DFT results

Task: estimate the ωB97M-V//ωB97X-D3(BJ) result for an intermediate of the gas-phase ligand exchange RuCp2 + AlH3 → RuHCp + AlH2Cp (singlet spin state, old bonds retained alongside the new) (remark: not checked against measurements).
Answer: enthalpy at 298 K relative to the separated reactants -25.5 kJ/mol

Task: estimate the PW6B95-D3(BJ)//ωB97X-D3(BJ) result for the reactant-side complex (gas-phase ligand exchange, MoO2F2 + Al(C2H5)3 → MoO2(C2H5)F + Al(C2H5)2F) (calculated as a singlet) (remark: not checked against measurements).
Answer: enthalpy at 298 K relative to the separated reactants -63.4 kJ/mol

Q: What does PW6B95-D3(BJ)//ωB97X-D3(BJ) give for the reactant complex of the gas-phase insertion PtCl2(CO)2 + SiCl2 → Pt(SiCl3)Cl(CO)2 (singlet) (remark: not checked against measurements)?
A: The enthalpy at 298 K relative to the separated reactants is -35.9 kJ/mol.

Q: What does ωB97M-V//ωB97X-D3(BJ) give for the reactant complex of the gas-phase abstraction MoBr4 + H → MoBr3 + HBr (quartet) (remark: not checked against measurements)?
A: The enthalpy at 298 K relative to the separated reactants is -31.4 kJ/mol.

Task: estimate the r²SCAN-D4//ωB97X-D3(BJ) result for the gas-phase complex formed between MoOCl4 and N2H4 prior to the addition step that gives Mo(NH2NH)(OH)Cl4 (calculated as a singlet) (remark: not checked against measurements).
Answer: enthalpy at 298 K relative to the separated reactants -90.1 kJ/mol

Task: estimate the PW6B95-D3(BJ)//ωB97X-D3(BJ) result for an intermediate species in the vapor-phase reaction between SiH3N(CH3)2 and SiHCl3 that yields SiH3SiCl3 and HN(CH3)2 (singlet state, with the old Si-N and the new H-N as its only reacting bonds) (remark: not checked against measurements).
Answer: enthalpy at 298 K relative to the separated reactants 76.8 kJ/mol

Q: What does PBE0-D3(BJ)//ωB97X-D3(BJ) give for the post-reaction complex for the gas-phase ligand metathesis HfF4 + AlI3 → HfF3I + AlFI2 (calculated as a singlet) (remark: not checked against measurements)?
A: The enthalpy at 298 K relative to the separated reactants is -126.2 kJ/mol.

Task: estimate the PBE0-D3(BJ)//ωB97X-D3(BJ) result for a ligand-exchange intermediate for In(CH3)3(g) + AlI3(g) → In(CH3)2I(g) + Al(CH3)I2(g) (multiplicity 1, old and new bonds coexisting, off-pathway) (remark: not checked against measurements).
Answer: enthalpy at 298 K relative to the separated reactants -125.4 kJ/mol

Task: estimate the PW6B95-D3(BJ)//ωB97X-D3(BJ) result for the reactant-side complex (gas-phase insertion, Ta(CH3)3Cl2 + SiH2 → Ta(SiH2Cl)(CH3)3Cl) (calculated as a singlet) (remark: not checked against measurements).
Answer: enthalpy at 298 K relative to the separated reactants -81.8 kJ/mol

Q: What does PBE0-D3(BJ)//ωB97X-D3(BJ) give for the reactant-side complex (gas-phase ligand exchange, InF3 + Si2H6 → InHF2 + SiH3SiH2F) (calculated as a singlet) (remark: not checked against measurements)?
A: The enthalpy at 298 K relative to the separated reactants is -38.1 kJ/mol.

Q: What does ωB97M-V//ωB97X-D3(BJ) give for the reactant complex of the gas-phase reaction MoH2Cp2 + SiH3OSiOSiH3 → MoH(SiH(OSiH3)2)Cp2 (singlet; second reactant: a molecular model of a twofold Si, which is a silylene; surface modeled: silica) (remark: not checked against measurements)?
A: The enthalpy at 298 K relative to the separated reactants is -39.5 kJ/mol.

Q: What does PBE0-D3(BJ)//ωB97X-D3(BJ) give for the reactant complex of the gas-phase reaction SiCl3(CH2CH2CH3) + HOSiH2OSiH2OH → SiCl2(CH2CH2CH3)(OSiH2OSiH2OH) + HCl (singlet; second reactant: a molecular model of a pair of neighbouring silanols; surface modeled: silica) (remark: not checked against measurements)?
A: The enthalpy at 298 K relative to the separated reactants is -26.7 kJ/mol.

Task: estimate the r²SCAN-D4//ωB97X-D3(BJ) result for the reactant complex of the gas-phase protolysis SiHCl3 + (CH3)2NNH2 → SiHCl2NHN(CH3)2 + HCl (singlet) (remark: not checked against measurements).
Answer: enthalpy at 298 K relative to the separated reactants -25.3 kJ/mol

Task: estimate the PBE0-D3(BJ)//ωB97X-D3(BJ) result for the product complex of the gas-phase ligand exchange Cu(acac)2 + Zn(C2H5)2 → Cu(C2H5)(acac) + Zn(C2H5)(acac) (doublet; acac: acetylacetonate) (remark: not checked against measurements).
Answer: enthalpy at 298 K relative to the separated reactants -57.9 kJ/mol

Q: What does r²SCAN-D4//ωB97X-D3(BJ) give for the post-reaction complex for the gas-phase ligand metathesis Ta(CH3)3Cl2 + AlH3 → TaH(CH3)3Cl + AlH2Cl (calculated as a singlet) (remark: not checked against measurements)?
A: The enthalpy at 298 K relative to the separated reactants is -113.1 kJ/mol.

Q: What does r²SCAN-D4//ωB97X-D3(BJ) give for an intermediate (IM) formed from HfCl4 and SiF2 en route to the insertion product Hf(SiClF2)Cl3 in the gas phase (singlet spin state, old bonds retained alongside the new) (remark: not checked against measurements)?
A: The enthalpy at 298 K relative to the separated reactants is -50.2 kJ/mol.

Task: estimate the PW6B95-D3(BJ)//ωB97X-D3(BJ) result for the post-reaction complex for the gas-phase ligand metathesis MoO2F2 + Al(C2H5)3 → MoO2(C2H5)F + Al(C2H5)2F (calculated as a singlet) (remark: not checked against measurements).
Answer: enthalpy at 298 K relative to the separated reactants -213.0 kJ/mol

Task: estimate the ωB97M-V//ωB97X-D3(BJ) result for the post-reaction complex for the gas-phase ligand metathesis Rh(CH2CHCH2)3 + AlCl3 → Rh(CH2CHCH2)2Cl + Al(CH2CHCH2)Cl2 (calculated as a singlet) (remark: not checked against measurements).
Answer: enthalpy at 298 K relative to the separated reactants -103.0 kJ/mol

Task: estimate the PBE0-D3(BJ)//ωB97X-D3(BJ) result for the reactant complex of the gas-phase protolysis MoOCl4 + CH3CH(CH3)OH → MoO(CH3CH(CH3)O)Cl3 + HCl (calculated as a singlet) (remark: not checked against measurements).
Answer: enthalpy at 298 K relative to the separated reactants -67.2 kJ/mol

Task: estimate the PBE0-D3(BJ)//ωB97X-D3(BJ) result for the reactant complex of the gas-phase reaction Ru(tmm)(CO)2 + Si(OH)3(Si(OH)3) → Ru(Si(OH)3)2(tmm)(CO)2 (singlet; second reactant: a molecular model of an oxygen vacancy, which is an Si-Si bond; surface modeled: silica; tmm: trimethylenemethane) (remark: not checked against measurements).
Answer: enthalpy at 298 K relative to the separated reactants -87.5 kJ/mol

Task: estimate the r²SCAN-D4//ωB97X-D3(BJ) result for the reactant-side complex (gas-phase ligand exchange, SiH2I2 + Al(C2H5)3 → SiHI2CH2CH3 + AlH(C2H5)2) (calculated as a singlet) (remark: not checked against measurements).
Answer: enthalpy at 298 K relative to the separated reactants -24.0 kJ/mol

Task: estimate the ωB97M-V//ωB97X-D3(BJ) result for the reactant complex of the gas-phase oxidative addition Rh(acac) + HI → RhH(acac)I (triplet; acac: acetylacetonate) (remark: not checked against measurements; a ground state's spin is unsure).
Answer: enthalpy at 298 K relative to the separated reactants -69.5 kJ/mol

Q: What does PW6B95-D3(BJ)//ωB97X-D3(BJ) give for the reactant complex of the gas-phase oxidative addition PtCl2(CO) + SiH2Cl2 → PtH(SiHCl2)Cl2(CO) (singlet) (remark: not checked against measurements)?
A: The enthalpy at 298 K relative to the separated reactants is -83.7 kJ/mol.

Task: estimate the PW6B95-D3(BJ)//ωB97X-D3(BJ) result for the reactant complex of the gas-phase silylation CuCl + Si2H6 → Cu(SiH3) + SiH3Cl (singlet) (remark: not checked against measurements).
Answer: enthalpy at 298 K relative to the separated reactants -106.4 kJ/mol